Calculated properties

CsGeTaS5 (P-1) | r²SCAN+rVV10 | magnetic moment per atom: 0.00 μB/atom
Zr8SnSi7 (P-1), compare: mixture | RPBE | bandgap computed using the RPBE functional: 0.00 eV
ZrV15P64 (C2) | r²SCAN | B_0: 83 GPa
Rb2LiDyBr6 (Fm-3m) | r²SCAN+rVV10 (remark: 4f moments left out) | magnetic moment per atom: 0.00 μB/atom
SnSi2O6 (C2/c) | r²SCAN+rVV10 | CB to CB+1 separation ΔE at the CBM k-point: 2.24 eV | closest approach in energy of the top valence band to the next lower band around the VBM: 0.00 eV | lowest hole effective mass in any crystal direction: 1.81 mₑ | hole effective mass in the heaviest direction: 19.49 mₑ | magnitude of the exchange splitting of the valence band edge: 0.00 eV | VB1–VB2 splitting at the VBM: 0.14 eV
4H-SrMnO3 (P63/mmc) | r²SCAN | formation energy: -2.63 eV/atom
Pt3Cu3Al2 (Pmmm) | r²SCAN | atomic volume: 13.4 Å3/atom
CuGa2AsS2 (I-4m2), (001) surface | r²SCAN (remark: may be polar) | surface energy γ: 1.28 J/m²
Mg16Sn7Ge8SiP32 (110) (I-4) | r²SCAN | surface energy γ: 0.81 J/m²
Sc7W12TcO48 (P1) | r²SCAN (remark: the magnetic order is undecided) | magnetic moment per atom: 0.03 μB/atom
Gd3Hg5 (111) (Cmcm) | r²SCAN (remark: on (111), with the saddle 0.04 eV below the gas) | dissociative adsorption barrier of gas-phase NH3 (r2SCAN): 0.00 eV
TiNi6Zn5 (20-1) (P2/m), no spin | r²SCAN | surface energy γ: 1.74 J/m²